RPBE//rev-vdW-DF2 run on formation of HCO* and OH* from HCOOH* on molybdenum (321) precovered with C6H6 at an areal density of 1.2 × 10¹⁴ cm⁻², 1.67 nm² cell (remark: any barrier to entering the layer is left out) finished: transition-state energy referenced to the vapor-phase reactant = -0.58 eV
r²SCAN+rVV10//rev-vdW-DF2 run on the reaction CH3CH2I* → CH3CHI* + H* on Rh(111) precovered with 2.5 Me-amd per nm², 1.57 nm² cell, Me-amd: N,N'-dimethylacetamidinate (remark: the same calculation in rev-vdW-DF2 missed its lab check on clean surfaces' barriers; the barrier may be too high, as the path starts above the reactants' lowest state; any barrier to entering the layer is left out; the slab's lower magnetic state isn't used) finished: transition-state energy referenced to the vapor-phase reactant = -0.24 eV
r²SCAN+rVV10//rev-vdW-DF2 run on the reaction Ru(dmpd)2* → Ru(dmpd)* + dmpd* on Ru(0001) precovered with 3.8 NH per nm², 1.59 nm² cell, dmpd: 2,4-dimethylpentadienyl (remark: the same calculation in rev-vdW-DF2 missed its lab check on clean surfaces' barriers; the path may rise further; any barrier to entering the layer is left out; only an estimate, as no saddle converged) finished: transition-state energy referenced to the vapor-phase reactant = -0.77 eV
r²SCAN+rVV10//rev-vdW-DF2 run on N2H4* → 2 NH2* on Ir(111) with 1.9 EtCp/nm² preadsorbed, 1.61 nm² cell (remark: the same calculation in rev-vdW-DF2 missed its lab check on clean surfaces' barriers; any barrier to entering the layer is left out) finished: transition-state energy referenced to the vapor-phase reactant = -1.06 eV
rev-vdW-DF2 run on CoH(PF3)4* → CoH(PF3)3* + PF3* on the (100) face of CoSi, Co/Si-terminated, with 2.6 N(CH3)2 nm⁻² preadsorbed, 1.56 nm² cell (remark: this method missed its lab check on clean surfaces' barriers; only an estimate, as no saddle converged) finished: transition-state energy referenced to the vapor-phase reactant = 0.46 eV